(1 0 0)-oriented tetragonal ScGeO surface (P4/nmm, #129), 3.7 Å film | mBEEF (remark: doubtful: it includes the strain energy of another functional's geometry) | surface energy γ 0.9 J m-2
(0 1 0)-oriented orthorhombic WTaN2 surface (Cmc2_1, #36), 8.7 Å film | HSE06 | density of states within about 0.2 eV of the Fermi energy 0.191 states/eV per atom